Calculated properties

The reaction [C4H9O3P]H* + HfCp(NMe2)3 → [C4H9O3P]Hf(C5H5)(NMe2)2* + HNMe2 (HfCp(NMe2)3 = (cyclopentadienyl)tris(dimethylamido)hafnium) at a full inhibitor layer of butylphosphonic acid (bound by BuPO3H2 + OH* → PC4H10O3* + H2O; 3.4 per nm²), less one molecule per cell, on a-SiO2 with a surface OH coverage of 4.1 per nm² (1.45 nm² surface unit cell) was studied in rev-vdW-DF2//r2SCAN+rVV10 (remark: not checked against measurements; one patch of a glass that a learned potential made; the slab has a lower form), where its ΔE_r for forming the adsorbed products from the non-interacting reactants equals -1.58 eV and its net reaction energy with reactants and products at infinite separation equals -1.07 eV.
Within RPBE//rev-vdW-DF2, the reaction Ti(CH3)2Cp2* → Ti(CH3)Cp2* + CH3* on Si-terminated C49-TiSi2(021) (axes a < c < b) (remark: this method puts whole depositions too far uphill) is found to have a surface reaction energy ΔE, each adsorbate in its own cell of -0.62 eV.
The reaction N-H* + N-SiHCl2* → (N)2SiHCl* + HCl (later ligand exchange; following N-H* + SiHCl3 → N-SiHCl2* + HCl; the grafted Si is bonded to one NH of the surface) on β-Si3N4(0001) surface with 6.0 NH2/nm² and 6.0 NH/nm² (surface cell area 1.50 nm²) was studied in r2SCAN+rVV10 (remark: not checked against measurements), where its reaction energy to the separated products equals 1.88 eV, its best-site reaction energy, products separated equals 1.14 eV, its reaction energy ΔE before by-product desorption, products adsorbed equals 0.96 eV and its energy needed to release the adsorbed product into the gas phase equals 0.93 eV.
Within r2SCAN+rVV10//rev-vdW-DF2, splitting of chemisorbed AlFI2 into adsorbed AlI2 and a fluorine adatom on Al-terminated Al3Ti(110) (remark: this method puts whole depositions too far uphill) is found to have a surface reaction energy ΔE, each adsorbate in its own cell of 0.40 eV.
The reaction BuSH → SBu* + H* (by S-H scission; BuSH = butanethiol) on hydroxylated monoclinic ZrO2(-111), with 4.5 bridging OH per nm² (1.33 nm² cell) was studied in r2SCAN+rVV10 (remark: not checked against measurements), where its adsorbed-product state energy with respect to the isolated reactants (with annealing of the surface) equals -1.33 eV.
the dissociation of adsorbed N2O into adsorbed NO and N on Co(0001) was studied in rev-vdW-DF2 (remark: not checked against measurements), where its surface reaction energy ΔE, each adsorbate in its own cell equals -1.77 eV.
the reaction cyclo[C(CHCH3)CHCHCHCH]* → cyclo[C(CHCH2)CHCHCHCH]* + H* on Al/Co-terminated CoAl(110) was studied in RPBE//rev-vdW-DF2 (remark: not checked against measurements), where its surface reaction energy ΔE, each adsorbate in its own cell equals -0.26 eV.
the reaction SiH2OC(CH3)(CHC(CH3)(O))* → acac* + SiH2* on Ni/Si-terminated NiSi(111) (acac: acetylacetonate) was studied in RPBE//rev-vdW-DF2 (remark: not checked against measurements), where its surface reaction energy ΔE, each adsorbate in its own cell equals -0.46 eV.
Within optB88-vdW//rev-vdW-DF2, the elementary step *BOC(CH3)(CHC(CH3)(O)) → *acac + *B over Cu(111) (acac: acetylacetonate) (remark: not checked against measurements) is found to have a surface reaction energy ΔE, each adsorbate in its own cell of 1.77 eV.
Within RPBE//r2SCAN+rVV10, the reaction Ru(dmbd)(CO)3 → Ru(dmbd)(CO)2* + CO* (Ru(dmbd)(CO)3 = tricarbonyl(2,3-dimethylbutadiene)ruthenium) on clean (0001) facet of Ru (1.01 nm² surface unit cell) (remark: not checked against measurements) is found to have an adsorbed-product state energy with respect to the isolated reactants (with annealing of the surface) of -1.53 eV.
the reaction SiF2* → SiF* + F* on Si-terminated CoSi2(111) was studied in rev-vdW-DF2 (remark: not checked against measurements), where its surface reaction energy ΔE, each adsorbate in its own cell equals 0.29 eV.
Within PBE0-D3(BJ) on r2SCAN+rVV10 geometries, the reaction Ge-S + HF → Ge-F + H-S of one molecule with one Ge-S bond in a-GeS2 (one bond selected for low E_product, r = 2.14 Å, θ(Ge–S–Ge) = 100°, nearest neighbors of attacked Ge: 3 S, of leaving S: 2 Ge) (remark: the same calculation in r2SCAN+rVV10 missed its lab check on reaction energies; a learned potential made the glass; the molecule splits at another bond first; the attacked bond doesn't fully break) is found to have an energy of the product minus that of the free molecule plus the empty glass of -0.70 eV.
Within RPBE//rev-vdW-DF2, the reaction SiFI3* → SiFI2* + I* on Si-terminated hexagonal MoSi2(10-11) (remark: not checked against measurements; an adsorbate has partly split; the surface itself rearranges) is found to have a surface reaction energy ΔE, each adsorbate in its own cell of -0.92 eV.
the dissociation of adsorbed CH2CCH into adsorbed CH2 and CHC on the Si-terminated NiSi2(111) surface was studied in rev-vdW-DF2 (remark: not checked against measurements), where its surface reaction energy ΔE, each adsorbate in its own cell equals 1.14 eV.
the reaction CHNH2* → NH2* + CH* on Hf/N-terminated HfN(100) was studied in optB88-vdW//rev-vdW-DF2 (remark: not checked against measurements; the program warned about an electronic state), where its surface reaction energy ΔE, each adsorbate in its own cell equals -0.59 eV.
The reaction H* + H* → H2(g) (recombinative desorption) at two neighbouring top atoms (Sc-H and Ga-H) on H-precovered GaN(0001) (H on 3 of every 4 surface atoms, 1.05 nm² slab cell) was studied in rev-vdW-DF2//r2SCAN+rVV10 (remark: not checked against measurements), where its reaction energy to the separated products equals 0.77 eV, its reaction energy ΔE before by-product desorption, products adsorbed equals 0.54 eV and its energy needed to release the adsorbed product into the gas phase equals 0.23 eV.
The reaction Si-CH3 + H2O → Si-OH + CH4 of one molecule with one Si-CH3 bond in organosilica glass (SiCOH) with Si:CH3 = 3:1 (model composition Si30C10O55H30) (scission of one 1.83 Å bond chosen for its low-lying transition state, with 3 O and 1 C around the attacked silicon and 3 H and 1 Si around the leaving carbon, whose other bonds lie 110°, 111° and 112° from it) was studied in r2SCAN on r2SCAN+rVV10 geometries (remark: the same calculation in r2SCAN+rVV10 missed its lab check on reaction energies; the glass is a bond-switching model), where its ΔE_r (free gas + empty glass → reacted glass + free gaseous byproduct, < 0 if favorable) equals -1.39 eV.
Within HSE06-D3(BJ)//r2SCAN+rVV10, the reaction GeH4 → GeH3* + H* on p(2×2) asymmetric-dimer structure of clean Ge(100) (1.28 nm² surface unit cell) (remark: not checked against measurements) is found to have a ΔE_r for forming the adsorbed products from the non-interacting reactants of -1.51 eV.
Within rev-vdW-DF2, the step with initial state cyclo[CCHCH(O)CHCHCH]* and final state CHCHCHCCHCHO* on Ir (111) (remark: not checked against measurements) is found to have a surface reaction energy ΔE, each adsorbate in its own cell of -0.49 eV.
the reaction CH3C(CH2)CH2* → tmm* + H* on Mo/N-terminated β-Mo2N(001) (tmm: trimethylenemethane) was studied in r2SCAN+rVV10//rev-vdW-DF2 (remark: not checked against measurements; the program warned about an electronic state), where its surface reaction energy ΔE, each adsorbate in its own cell equals -0.53 eV.
Within rev-vdW-DF2, the reaction CH3CH2CH2CH2* → CH3CH2CHCH2* + H* on Rh(111) (remark: not checked against measurements) is found to have a surface reaction energy ΔE, each adsorbate in its own cell of -0.38 eV.
Within rev-vdW-DF2//r2SCAN+rVV10, the reaction OH* + tBuCOOH → O2CtBu* + H2O (tBuCOOH = pivalic acid) on a-Al2O3 with a surface OH coverage of 7.2 per nm² (1.11 nm² surface unit cell) (remark: not checked against measurements; one patch of a glass that a learned potential made; the slab has a lower form) is found to have a ΔE_r for forming the adsorbed products from the non-interacting reactants of -1.17 eV and a ΔE, separated reactants → separated products, annealed surface of -0.44 eV.
The reaction Si-OH + H2O → Si-OH + H2O of one molecule with one Si-OH bond in amorphous SiO2 containing one OH for every six silicon atoms (simulated as Si36O75H6) (one site selected for low TS energy, d(Si–O) = 1.61 Å, ∠Si–O–H = 120°, attacked Si with 4 O neighbors, leaving O with 1 H and 1 Si) was studied in r2SCAN on r2SCAN+rVV10 geometries (remark: the same calculation in r2SCAN+rVV10 missed its lab check on reaction energies; the glass is a bond-switching model; an exchange, so it measures only a rearrangement of the glass), where its ΔE_r (free gas + empty glass → reacted glass + free gaseous byproduct, < 0 if favorable) equals 0.00 eV.
The reaction Si-CH3 + H2O → Si-OH + CH4 of one molecule with one Si-CH3 bond in low-k organosilicate glass (SiCOH) with a 2:3 CH3:Si ratio (Si27C18O45H54 supercell) (lowest identified by screening such bonds) was studied in PBE0-D3(BJ) on r2SCAN+rVV10 geometries (remark: the same calculation in r2SCAN+rVV10 missed its lab check on reaction energies; the glass is a bond-switching model), where its ΔE_r (free gas + empty glass → reacted glass + free gaseous byproduct, < 0 if favorable) equals -1.23 eV.
the elementary step TaBr* + H* → Ta* + HBr* on Al3Ta(110) with Al termination was studied in RPBE//rev-vdW-DF2 (remark: this method puts whole depositions too far uphill), where its surface reaction energy ΔE, each adsorbate in its own cell equals 2.10 eV.
The reaction Si-N + HF → Si-F + H-N of one molecule with one Si-N bond in hydrogenated amorphous silicon nitride (SiN:H) with 20% H (modelled as Si44N62H26) (lowest found in a search over such bonds) was studied in r2SCAN on r2SCAN+rVV10 geometries (remark: the same calculation in r2SCAN+rVV10 missed its lab check on reaction energies; the glass is a bond-switching model), where its energy of the product minus that of the free molecule plus the empty glass equals -1.83 eV.
Within ωB97M-V//r2SCAN+rVV10, the etch step HF(g) → F (on 1 Hf) + H (on 1 O) (HF splitting its H-F bond, starting over Hf and O) on fluorinated monoclinic HfO2(001), with 7.6 bridging F per nm² (surface unit cell of 1.06 nm²) (remark: not checked against measurements; the surface is metastable, as it has a lower form) is found to have a product energy with respect to the separated reactants of -1.66 eV.
Within optB88-vdW//rev-vdW-DF2, the elementary step H2O(ads) + Br(ads) → HBr(ads) + OH(ads) on the Si-terminated (110) surface of Mo3Si (remark: not checked against measurements) is found to have a surface reaction energy ΔE, each adsorbate in its own cell of 0.67 eV.
Within optB88-vdW//r2SCAN+rVV10, the reaction Ru(tmm)(CO)3 → Ru(tmm)(CO)2* + CO* (Ru(tmm)(CO)3 = tricarbonyl(trimethylenemethane)ruthenium) at a full inhibitor layer of ethanol (bound by EtOH → C2H5O* + ½ H2; 4.2 per nm²) on bare Pt(111) (1.67 nm² cell) (remark: not checked against measurements; the reference layer relaxed to a lower form) is found to have a ΔE_r for forming the adsorbed products from the non-interacting reactants of 0.21 eV.
Within r2SCAN+rVV10, the reaction Hf-N + NH3 → Hf-NH2 + H-N of one molecule with one Hf-N bond in a-Hf2Si2O5N2 (local geometry of one 2.06 Å bond selected for an energetically low transition state: target Hf linked to 3 O and 2 N, outgoing N to 4 Hf with back bonds at 94°, 103° and 136° to the reacting bond) (remark: this method missed its lab check on reaction energies; a learned potential made the glass; other bonds change too; the search is unsure in glasses with a metal; the attacked bond doesn't fully break) is found to have an energy of the product minus that of the free molecule plus the empty glass of -0.72 eV.
The reaction Zn (adatom) + In (top layer) → Zn (top layer) + In (adatom) (an adatom's exchange into the top layer) on adsorbate-free InP(110) (surface cell area 1.47 nm²) was studied in rev-vdW-DF2//r2SCAN+rVV10 (remark: not checked against measurements), where its reaction energy equals -0.42 eV.
The reaction SiMe2(NMe2)2 → SiMe2(NMe2)* + NMe2* (SiMe2(NMe2)2 = bis(dimethylamino)dimethylsilane) on a-WO3 surface (4.1 OH nm⁻²) representing the native oxide of tungsten (1.46 nm² surface unit cell) was studied in optB88-vdW//r2SCAN+rVV10 (remark: not checked against measurements; one patch of a glass that a learned potential made), where its ΔE_r for forming the adsorbed products from the non-interacting reactants equals -1.72 eV.